First-principles data

Q: What does r2SCAN give for electron self-trapping in tetragonal In₂MoO₆ (#136) (remark: no self-trapped carrier was found)?
A: The energy gain upon self-trapping is 0.00 eV.

Q: What does r2SCAN give for a self-trapped hole polaron in orthorhombic La₂NBr₂F (#72)?
A: The energy gain upon self-trapping is 0.53 eV, the trap level above the valence band edge is 1.30 eV and the structural distortion energy ΔE_dist is 0.77 eV.